First-principles data

Cr<sub>4</sub>Ru (space group I4/m) / PBEsol / lowest optical phonon frequency at Γ (imaginary shown as negative): 158.5 1/cm
La2PtTe (space group R-3m) / HSE06 / lowest optical phonon frequency at Γ (imaginary shown as negative): 68.94 1/cm
GaGeMn (space group P4/nmm), -2.4% strain along [100], no Poisson relaxation / HSE06 (remark: doubtful) / lowest optical phonon frequency at Γ (imaginary shown as negative): 80.58 1/cm
Hf2ZrS6 (space group Cm), +2% uniaxial strain along [100], other dimensions held / PBEsol / lowest optical phonon frequency at Γ (imaginary shown as negative): 59.14 1/cm
CuGaSe<sub>4</sub>Si (space group I-4) / r²SCAN / lowest optical phonon frequency at Γ (imaginary shown as negative): 73.88 1/cm / average high-frequency dielectric constant: 7.473 / mean long-wavelength refractive index: 2.734
InLaS<sub>2</sub> (space group Pmma) / MACE-MPA-0 (machine-learned potential) / lowest optical phonon frequency at Γ (imaginary shown as negative): -94.69 1/cm
AlSnTe3 (space group P-31m), +2% biaxial strain in the (0001) plane, other dimensions held / LDA / lowest optical phonon frequency at Γ (imaginary shown as negative): 33.13 1/cm
VFeIrPt (space group Pmmm) / PBEsol (remark: doubtful) / lowest optical phonon frequency at Γ (imaginary shown as negative): 85.50 1/cm
ScHgZnAl (space group F-43m), on the lattice of ScAgZnAl / PET-OMAD-S (machine-learned potential) / lowest optical phonon frequency at Γ (imaginary shown as negative): 127.7 1/cm
Hf<sub>2</sub>PtSe<sub>6</sub> (space group P-3m1) / rVV10 / lowest optical phonon frequency at Γ (imaginary shown as negative): 19.46 1/cm
CNbTaTe<sub>2</sub> (space group C2/m) / r²SCAN+D3(BJ) / lowest optical phonon frequency at Γ (imaginary shown as negative): 78.93 1/cm
MgV2S6 (space group C2/m) / r²SCAN / lowest optical phonon frequency at Γ (imaginary shown as negative): 86.65 1/cm
Ba<sub>2</sub>La<sub>2</sub>O<sub>5</sub> (space group C2/m) / r²SCAN / lowest optical phonon frequency at Γ (imaginary shown as negative): 69.59 1/cm
NaYSeTe (space group I212121), +1.6% biaxial strain in the (001) plane, other dimensions held / r²SCAN / lowest optical phonon frequency at Γ (imaginary shown as negative): 57.70 1/cm / average high-frequency dielectric constant: 4.917 / mean long-wavelength refractive index: 2.217
CMgN<sub>2</sub> (space group R-3m) / PBEsol / lowest optical phonon frequency at Γ (imaginary shown as negative): 257.0 1/cm / average κ<sub>L</sub> at 300 K: 24.27 W/m·K / lattice thermal conductivity perpendicular to the c axis at 300 K: 23.18 W/m·K / κ<sub>L</sub>,c(300 K): 26.43 W/m·K / Tr(κ<sub>L</sub>)/3 at 300 K with zero isotopic mass variance: 25.02 W/m·K
Ag<sub>2</sub>Cl<sub>2</sub>CsI (space group P2<sub>1</sub>/m) / PBEsol / lowest optical phonon frequency at Γ (imaginary shown as negative): 22.61 1/cm / average high-frequency dielectric constant: 3.690 / mean long-wavelength refractive index: 1.921